Computed values

adsorbed F atom on C-precovered Mo(110), C precoverage 10.7 × 10¹⁴ cm⁻², 1.12 nm² surface supercell / RPBE//rev-vdW-DF2 (remark: the same calculation in rev-vdW-DF2 missed its lab check on clean surfaces; the surface itself rearranges; the layer rearranges into a lower form than its reference; may include a further rebuilding of the surface) / adsorption energy (negative if bound): -5.28 eV / change in adsorption energy from the clean surface (positive if weaker): -0.67 eV
CHF$_3$-adsorbed α-cristobalite SiO$_2$ (101) surface, 4.9 single silanol groups/nm², not dissociated, surface concentration 0.61E14 cm-2 / HSE06-D3//r2SCAN+rVV10 (remark: the same calculation in r2SCAN+rVV10 missed its lab check) / adsorption energy (negative if bound): -0.28 eV
ZrCl4 adsorbed on bare W(110), coverage 0.88 per nm², intact / r2SCAN+rVV10 (remark: this method missed its lab check; partly dissociated, with a bond stretched by over 18%) / adsorption energy (negative if bound): -3.44 eV
Te(SiMe3)2 adsorbed on hydroxylated α-Al2O3(0001), with 15.3 bridging OH per nm², not dissociated, surface concentration 0.73E14 cm-2 / HSE06-D3//r2SCAN+rVV10 (remark: not checked against measurements) / adsorption energy (negative if bound): -1.13 eV
SiH2(NEt2)2 adsorbed on Si(111), with one CH3 on each top Si atom, not dissociated, surface concentration 0.65E14 cm-2 / ωB97M-V//r2SCAN+rVV10 (remark: not checked against measurements) / adsorption energy (negative if bound): -0.64 eV
AsH$_3$ on beta-Si$_3$N$_4$ (0001) having 6.0 NH$_2$/nm² plus 6.0 NH/nm², not dissociated, surface concentration 0.67E14 cm-2 / r2SCAN+rVV10 (remark: not checked against measurements) / adsorption energy (negative if bound): -0.25 eV
Ti(OiPr)4 adsorbed on amorphous HfO2 with 6.7 OH per nm², not dissociated, surface concentration 0.42E14 cm-2 / r2SCAN+rVV10 (remark: not checked against measurements; one small patch, and a learned potential made the glass) / adsorption energy (negative if bound): -2.56 eV
atomic O adsorbed on fluorinated hexagonal La2O3(0001), with 15.0 F per nm², coverage 0.83 per nm² / rev-vdW-DF2//r2SCAN+rVV10 (remark: not checked against measurements; the clean slab may have lower forms; one of several forms of this termination; the surface is metastable, as it has a lower form; a bond of the surface opens) / adsorption energy (negative if bound): -3.16 eV / adsorption energy (against half a free O2 molecule): -0.08 eV
HCHO on Si-terminated CoSi$_2$(111) / RPBE//rev-vdW-DF2 (remark: the same calculation in rev-vdW-DF2 missed its lab check) / adsorption energy (negative if bound): -0.52 eV / formation energy (against CH4(g), H2O(g) and H2(g)): 1.85 eV
atomic O adsorbed on bare Cu(100), coverage 0.99 per nm² / rev-vdW-DF2 (remark: the same calculation in r2SCAN+rVV10 missed its lab check) / adsorption energy (negative if bound): -5.16 eV / adsorption energy (against half a free O2 molecule): -2.07 eV
AlH$_2$(CH$_3$) on Al/Ir-terminated IrAl(110) / r2SCAN+rVV10//rev-vdW-DF2 (remark: the same calculation in rev-vdW-DF2 missed its lab check; a bond is so stretched that an adsorbate may be little more than its pieces) / adsorption energy (negative if bound): -4.41 eV / formation energy (against Al(s), CH4(g) and H2(g)): -2.66 eV
HF adsorbed on bare Ti-terminated TiN(111), not dissociated, surface concentration 1.08E14 cm-2 / rev-vdW-DF2 (remark: the same calculation in r2SCAN+rVV10 missed its lab check; at best metastable, as a reacted form is lower in r2SCAN+rVV10) / adsorption energy (negative if bound): -0.47 eV